Calculated properties

Compound, Case, Functional, Remark, Result
am-InGaZnO₄, "O atom (neighbours Ga at 1.88 Å (which has 5 O), Zn at 1.93 Å (5 O), In at 2.13 Å (6 O)), pristine structure from quench run 7, 1 eV line broadening, absolute energy scale set by the measured peak of ZnO", LAK with a full core hole on r2SCAN geometries, such values missed their lab check; a learned potential made the glass, onset of the O K-edge absorption (where the cross-section reaches 0.25 Mb) 531.65 eV; centroid of the O K-edge absorption (over 528 to 548 eV) 538.81 eV; peak energy of the O K-edge absorption (1st of 4 peaks) 533.6 eV; peak energy of the O K-edge absorption (2nd of 4 peaks) 535.2 eV; peak energy of the O K-edge absorption (3rd of 4 peaks) 540.8 eV; peak energy of the O K-edge absorption (4th of 4 peaks) 547.3 eV
amorphous 5:1:3 indium-gallium-zinc oxide, "O atom (neighbours Zn at 1.92 Å (which has 4 O), Ga at 1.94 Å (5 O), In at 2.19 Å (5 O), In at 2.35 Å (6 O); 3.21 Å from the defect) at an O vacancy (charge +2; the missing O was bonded to 1 Ga and 2 Zn; nearest metals Zn at 2.4 Å, Ga at 2.5 Å, Zn at 2.7 Å, Zn at 3.0 Å and Zn at 3.4 Å), broadened by 1 eV, energy scale aligned to the experimental peak of ZnO", LAK with a full core hole on r2SCAN geometries, such values missed their lab check; a learned potential made the glass; includes a lasting rearrangement of the glass, onset of the O K-edge absorption (where the cross-section reaches 0.25 Mb) 531.88 eV; centroid of the O K-edge absorption (over 528 to 548 eV) 538.51 eV; peak energy of the O K-edge absorption (1st of 2 peaks) 534.2 eV; peak energy of the O K-edge absorption (2nd of 2 peaks) 538.1 eV